crystal	case	functional	remark	calculated change in the band gap on doping (between the host-like band edges) [eV]
Al-doped InGaZnO₄ (R3m, 11.1% of In sites substituted, 1.4×10²¹ cm⁻³)	layered Ga/Zn ordering, periodically repeated neutral impurities, r2SCAN lattice of the pure host crystal, spin-orbit coupling not included	r²SCAN	the same calculation in HSE06 missed its lab check	0.009
Si3Ge (P-4m2) with C on 6.25% of the Ge sites (7.5×10²⁰ cm⁻³)	ordered alloy, periodic array of neutral dopants, at the undoped r2SCAN lattice, no spin-orbit coupling	HSE06 on r²SCAN geometries	this method missed its lab check	0.032
As-doped 2H-WSe₂ (P63/mmc) with 2.08% of Se sites substituted (6.7×10²⁰ cm⁻³)	layered bulk, neutral dopants in a periodic supercell, undoped r2SCAN+rVV10 lattice parameters, without SOC	r²SCAN on r²SCAN+rVV10 geometries	the same calculation in HSE06 missed its lab check	-0.051
heavily boron-doped GaAs (F-43m, 1.4×10²¹ dopant atoms/cm³ on 6.25% of the gallium sites)	neutral dopants in a periodic supercell, undoped r2SCAN lattice parameters, without SOC	LAK on r²SCAN geometries	the same calculation in HSE06 missed its lab check	-0.181
zirconium-doped In₂O₃ (Ia-3) containing 9.5×10²⁰ cm⁻³ of substitutional Zr_In (3.12% of that sublattice)	ordered array of neutral impurities, 6 nearest-neighbor O, pure host's r2SCAN lattice, local symmetry 2, spin-orbit coupling neglected	r²SCAN	the same calculation in HSE06 missed its lab check; another form is close in energy, and other methods may prefer it	0.100
Hf-doped ZnO (P63mc, 2.78% of Zn sites substituted, 1.2×10²¹ cm⁻³)	neutral dopants in a periodic supercell, undoped r2SCAN lattice parameters, without SOC	TASK on r²SCAN geometries	the same calculation in HSE06 missed its lab check	-0.141
Si3Ge (P-4m2) with Bi on 0.694% of the Si sites (2.5×10²⁰ cm⁻³)	ordered alloy, periodic array of neutral dopants, site beside 2 Si and 2 Ge, at the undoped r2SCAN lattice, site symmetry mm2, no spin-orbit coupling	LAK on r²SCAN geometries	the same calculation in HSE06 missed its lab check; another form is close in energy, and other methods may prefer it	-0.011
silicon (space group Fd-3m) substitutionally doped with carbon to 7.7×10²⁰ atoms/cm³ (1.56 atomic percent)	neutral dopants in a periodic supercell, undoped r2SCAN lattice parameters, without SOC	LAK on r²SCAN geometries	the same calculation in HSE06 missed its lab check	-0.008